Simulation summary

- Ac3Cu2AlO9 (space group P-3m1, no. 164): HSE06 maximum absolute site-projected moment within Cu spheres 1.03 μ_B, maximum absolute site-projected moment within O spheres 0.11 μ_B
- MgMn2Fe2(PO4)4 (space group P1, no. 1): HSE06 maximum absolute site-projected moment within Mn spheres 4.13 μ_B, maximum absolute site-projected moment within Fe spheres 3.96 μ_B, maximum absolute site-projected moment within O spheres 0.12 μ_B
- TiNb2O6 (space group C2, no. 5): HSE06 maximum absolute site-projected moment within Ti spheres 0.66 μ_B, maximum absolute site-projected moment within Nb spheres 0.29 μ_B
- CsCr3O8 (space group Pnma, no. 62): HSE06 maximum absolute site-projected moment within Cr spheres 2.37 μ_B
- MgMnV(PO4)2F2 (space group P1, no. 1): HSE06 maximum absolute site-projected moment within Mn spheres 3.34 μ_B, maximum absolute site-projected moment within V spheres 1.46 μ_B
- Cu9Ta16O48 (space group Fmmm, no. 69): HSE06 maximum absolute site-projected moment within Cu spheres 0.75 μ_B
- AgMg(CO3)2 (space group P-1, no. 2): HSE06 maximum absolute site-projected moment within Ag spheres 0.54 μ_B
- ZnV3O8 (space group Cm, no. 8): HSE06 maximum absolute site-projected moment within V spheres 0.74 μ_B
- K3AgNi2F9 (space group C2/m, no. 12): HSE06 maximum absolute site-projected moment within Ni spheres 1.71 μ_B, maximum absolute site-projected moment within Ag spheres 0.59 μ_B
- Bi3Mn2Sb3O14 (space group R-3m, no. 166): HSE06 maximum absolute site-projected moment within Mn spheres 4.26 μ_B
- Yb2UTaO6 (space group C2/m, no. 12): HSE06 maximum absolute site-projected moment within U spheres 1.76 μ_B, maximum absolute site-projected moment within Ta spheres 0.32 μ_B
- FeAlCrO4 (space group C2/c): HSE06 maximum absolute site-projected moment within Fe spheres 3.32 μ_B, maximum absolute site-projected moment within Cr spheres 2.46 μ_B